First-principles data

According to PET-OMat-S (machine-learned potential), Co6ZrVGe5 [P-6m2] has an elastic constant C44 of 69.74 GPa.